According to PBEsol, CsRbSnBr$_{6}$ (F$\bar{4}$3m, No. 216) (remark: doubtful) has an average electronic part of the relative permittivity of 3.647 and a n$_{∞}$ (orientational average) of 1.910.
At the AM05 level, the (100) surface of MnAg3Se4 (I-42m) (14.6 Å film) shows a magnetic moment of 0.27 μ_B/atom.
At the PET-OMat-S (machine-learned potential) level, CuAg4Au3Al (Cm) shows an E$_{f}$ of -0.11 eV atom⁻¹.
According to PBEsol, a (100) film of Cu5Zn2Al (about 7 Å thick ({110} on the underlying tetragonal axes)) (remark: doubtful) has a density of states within about 0.2 eV of the Fermi energy of 0.401 states/eV per atom.
At the PET-OMAD-S (machine-learned potential) level, Zr5Ga3 (I4/mcm) shows a frequency of the lowest Γ-point optical mode (negative values denote imaginary frequencies) of 67.67 cm⁻¹.
At the HSE12 level, a neutral vanadium vacancy ($\mathrm{Vac_{V}}$) (site 2 of 4) in TiTa$_{3}$V$_{8}$ (P3m1, No. 156) (36-atom cell) shows a density of states within about 0.4 eV of the Fermi energy of 0.737 states/eV per atom.
According to HSE06, a neutral germanium vacancy (VGe) (site 3 of 3) in Sn$_{2}$Ge$_{3}$Si$_{7}$ (Pm, No. 6) (24-atom cell) has a computed highest occupied to lowest unoccupied eigenvalue gap of 0.000 eV.
At the r2SCAN+rVV10 level, In substituting for Sn (site 2 of 3) in Sn3GeS3Se5 (P3m1) (1 in 12) shows an a-axis length of 3.700 Å, a cell parameter along the c axis of 24.53 Å, an average distance from the dopant site to its 6 nearest neighbors of 2.678 Å and a volume change per atom of 0.019 %.
At the PBEsol level, a (101) slab of Hf$_{4}$CoBi$_{2}$ (I4/mcm, No. 140) (11.5 Å film) shows a surface energy σ of 1.68 J/m^2.
At the PBEsol level, FrCsMn$_{2}$Br$_{6}$ (P$\bar{6}$m2, No. 187) (remark: not the ground state) shows an E$_{f}$ of -1.32 eV atom⁻¹.
At the HISS level, a neutral magnesium vacancy (VMg) in MgYSn$_{2}$ (P4/mmm, No. 123) (32-atom cell) shows a density of states within about 0.4 eV of the Fermi energy of 0.399 states/eV per atom.
At the rMS-RPBEl level, Fe$_{4}$Si$_{3}$Ge (Im$\bar{3}$m, No. 229) shows a cell volume per atom of 10.7 Å³/atom.
At the MACE-MPA-0 (machine-learned potential) level, MgPtIn (I4mm, No. 107) shows a bulk modulus K of 88 GPa.
According to r2SCAN, Zr4Ir4Fe3Co (P2/m) has a cell volume per atom of 15.8 Å³/atom.
At the PBEsol level, a (100) slab of IrGe (Pnma, No. 62) (13.9 Å film) shows a surface energy σ of 2.32 J/m^2.
According to PET-OMAD-S (machine-learned potential), V$_{2}$WSi$_{2}$ (P4/mbm, No. 127) has a frequency of the lowest Γ-point optical mode (negative values denote imaginary frequencies) of 91.80 cm⁻¹.